CuGaBr4 (P2/m), two-dimensional structure, 1L / PBEsol+D3(BJ) / ionisation energy: 4.78 eV
InAl2AsSb2 (P3m1), (11-20) facet, d_slab = 6.6 Å / r2SCAN meta-GGA / ionisation energy: 5.17 eV
CsInI2 (P-3m1), (10-10) facet, d_slab = 17.9 Å / DFT (PBE) / ionisation energy: 5.16 eV
TiGeO4 (Imm2), (100) facet, d_slab = 7.4 Å / DFT (PBEsol) / ionisation energy: 7.95 eV
MoSeTe (P-3m1), two-dimensional structure, 1L / DFT-LDA (remark: doubtful) / ionisation energy: 5.74 eV
In2SeS (P-3m1), sheet, 1 layer / HSE06@PBE (remark: doubtful) / ionisation energy: 6.55 eV
β-trilithium antimonide, (110) facet, d_slab = 11.5 Å / HSE06@PBE / ionisation energy: 4.27 eV; vs experiment: Li3Sb (α, Na3As type, P63/mmc): ionisation energy = 3.9 eV (photoemissive threshold)
PdF2 (Pa-3), (001) surface, 5.3 Å film / r2SCAN meta-GGA (remark: doubtful: the cells may differ in a second way, such as a distortion that only some of them made, so their differences needn't come from the stated change) / ionisation energy: 6.79 eV
AlTaO4 (aluminum orthotantalate) (C2/m), (100) facet, d_slab = 11.6 Å / DFT (PBEsol) / ionisation energy: 7.71 eV
monoclinic GaAlO3 (C2/m), (110) facet, d_slab = 11.6 Å / DFT (PBEsol) / ionisation energy: 5.93 eV
PbGeSe2, two-dimensional structure / DFT (PBEsol) (remark: doubtful) / ionisation energy: 4.92 eV
InAlZnO4 (R3m), (11-20) facet, d_slab = 8.2 Å / PBE+D3 / ionisation energy: 6.12 eV
Ga3Al2P5 (R3m), (11-20) facet, d_slab = 7.8 Å / DFT (PBE) / ionisation energy: 5.54 eV
HfS2 (P63mc), sheet, 2 layers / PBE+D3(BJ) / ionisation energy: 6.30 eV
Ga3SeS2 (C2/m), sheet, 2 layers / DFT-LDA / ionisation energy: 5.79 eV
GaAlN2 (R-3m), (11-20) facet, d_slab = 8.8 Å / HSE06@PBE / ionisation energy: 5.52 eV
MoWTe4 (C2/m), sheet, 2 layers / rVV10 / ionisation energy: 4.89 eV
BeCd4Se2Te3 (Cm), (010) facet, d_slab = 6.5 Å / HSE06@PBE / ionisation energy: 5.96 eV
BiSb3Se3Te3 (Cm), sheet, 2 layers / r2SCAN+D3(BJ) / ionisation energy: 5.13 eV
NaYAsBr (R3m), (11-20) facet, d_slab = 16.5 Å / HSE06@PBE / ionisation energy: 4.58 eV
GeSc2Te4 (I-4m2), (100) surface, 5.8 Å film / DFT (PBEsol) / ionisation energy: 4.95 eV
In2AlSb3 (P3m1), (11-20) facet, d_slab = 4.5 Å / DFT (PBEsol) / ionisation energy: 4.93 eV
Mg2SnSiN4 (I-4), (100) facet, d_slab = 4.7 Å / DFT (PBE) / ionisation energy: 4.38 eV
Cs2LiCl3 (Cmcm), (110) facet, d_slab = 8.4 Å / DFT (PBE) / ionisation energy: 5.28 eV
HfTiO4 (hafnium titanate) (P2_12_12), (010) facet, d_slab = 5.1 Å / RPBE / ionisation energy: 6.60 eV
In2AlN3, thin film exposing the (100) face, ~10 Å thick, indexed on the ordered crystal's axes, outermost In replaced by Sb / WC / ionisation energy: 4.90 eV
Sn2Ge6S3Se5 (Pm), two-dimensional structure, 1L / rev-vdW-DF2 / ionisation energy: 4.88 eV
α-quartz SiO2 (P3221), (0001) surface, 5.5 Å film / DFT (PBEsol) / ionisation energy: 8.25 eV; vs experiment: SiO2 (amorphous): ionisation energy = 9.4 eV
YSc4N5 (C2/m), (100) surface, 18.8 Å film / DFT (PBE) / ionisation energy: 3.81 eV
NaH (Fm-3m), (110) surface, 10.2 Å film / r2SCAN+D3(BJ) / ionisation energy: 4.35 eV
InGaZnO4 (indium gallium zinc oxide) (R3m), (11-20) facet, d_slab = 6.6 Å / PBE+D3(BJ) / ionisation energy: 6.38 eV
2H-WSSe, two-dimensional structure, 2L / DFT (PBE) (remark: doubtful) / ionisation energy: 5.69 eV